DFT results

PBEsol+D3(BJ) gives BaAg2Te2 (space group Pnma) a calculated largest Eg near the Fermi energy of 0.606 eV and a calculated HOMO-LUMO energy gap ΔEHL of 0.606 eV. N12 gives a neutral V-on-Mg antisite in MgIn2VO6 (space group R3) (40-atom cell, from the pure elements) (remark: doubtful: it includes the strain energy of another functional's geometry) a formation enthalpy of 1.23 eV. DFT (r2SCAN) gives Ti6NO2 (space group P-31m) a lattice parameter a of 5.138 angstrom and a lattice constant c of 4.767 angstrom. MACE-MPA-0 (machine-learned potential) gives a Gd_{Zr} center in baddeleyite (ZrO2) (1 in every 8 substituted) a substitutional energy of 1.42 eV. HSE06+D3(BJ) gives a Sb_{Te} center (site 4 of 4) in TaV3Te8 (space group P-6m2) (1 in every 24 substituted) (remark: doubtful) a total spin moment per cell of 12.25 μ_B. HISS gives a (11-20)-oriented Y4SnC2Bi surface (space group P-6m2) (d_slab = 5.4 Å) a calculated band gap of 0.00 eV. DFT-PBEsol gives a (10-10)-oriented Ti3In3Al2 surface (space group P-62m) (d_slab = 12.8 Å) a calculated band gap of 0.00 eV. DFT (LDA) predicts that a (10-10)-oriented URuGa surface (space group P-62m) (d_slab = 17.4 Å) (remark: doubtful: it includes the strain energy of another functional's geometry) has a γ_surf of 2.01 J m⁻². hybrid DFT (HSE06) gives Cr substituting for Ti in 1T-TiS2 (space group P-3m1) (1 in 9) (remark: doubtful: it includes the strain energy of another functional's geometry) a substitutional energy of 2.56 eV. mTASK gives a (010)-oriented Mg3Zn3S5Se surface (space group Cm) (d_slab = 17.7 Å) an electron affinity of 1.58 eV. PBEsol+DMFT predicts that quadruple perovskite CaCu3Mn4O12 (space group Im-3) has a maximum PM-phase persistent d-shell moment of 2.938 μ_B and a largest instantaneous d-shell magnetic moment of 3.132 μ_B. hybrid DFT (HSE06) predicts that a V_{Co} (q = 0) center in CoAl3 (space group Cmcm) (simulation box of 24 atoms) has a DOS near EF (about ±0.4 eV) of 0.236 states/eV per atom.